Calculated properties

According to PBE0-D3(BJ)/SMD//B3LYP-D4 with no outer waters, the reaction of [AsO2(OH)2]⁻ with H4SiO4 in water to give [AsO2(H3SiO4)(OH)]⁻ and H2O (ligand, in any protonation state: silicate) (remark: not checked against measurements, and ωB97M-V/SMD's mean absolute error on binding constants is 8.1 log units) has a log10(K_eq) at T = 25 °C of -0.1.

At the ωB97M-V/C-PCM//B3LYP-D4 with no outer waters and a literature proton hydration energy level, the aqueous conversion of Zr(OH)4(H2O)2, NO3⁻ and H⁺ into Zr(NO3)(OH)3(H2O)2 plus H2O (ligand, in any protonation state: nitrate) (remark: not checked against measurements, and ωB97M-V/SMD's mean absolute error on binding constants is 8.1 log units) shows a log10(K_eq) at T = 25 °C of 3.4.

According to r2SCAN-D4/SMD//B3LYP-D4 with 12 explicit outer waters, the conversion of [Si(C2H3O2)(OH)3] to [Si(C2H3O2)2(OH)2(H2O)] by uptake of one C2H4O2 molecule in water (ligand, in any protonation state: acetate) (remark: not checked against measurements, and ωB97M-V/SMD's mean absolute error on binding constants is 1.8 log units) has a log10(K_eq) at T = 25 °C of -9.1.

According to ωB97M-V/SMD//B3LYP-D4 with 12 explicit outer waters plus a DLPNO-CCSD(T) correction found without them, the aqueous equilibrium [BF3(OH)]⁻ + HF ⇌ [BF4]⁻ + H2O (remark: not checked against measurements, and ωB97M-V/SMD's mean absolute error on binding constants is 1.8 log units) has a log10(K_eq) at T = 25 °C of 3.3.